Simulation summary

## KHBr<sub>2</sub> (I4/mcm), (100) face, 10.9 Å film
HISS+SOC results
computed energy band gap: 5.94 eV

## Pt<sub>7</sub>SnSb<sub>2</sub> (I4/mmm), (100) face, 7.9 Å film
r2SCAN+SOC results
computed energy band gap: 0.00 eV